Simulation summary

- amorphous Al2O3 on amorphous InGaZn4O7, Zn atom (bonded to 3 O at 1.98 to 2.12 Å and 1 C at 2.00 Å; bonded to the added C; 3.6 Å into the amorphous InGaZn4O7 from the interface) at C on O's site with added H (charge -1; 1.6 Å into the amorphous InGaZn4O7 from the interface) in a stack: DFT-HSE06 (remark: one small model of the interface; a lower structure may be missing) ground-state intrinsic atomic orbital (IAO) charge on the zinc atom 1.41 e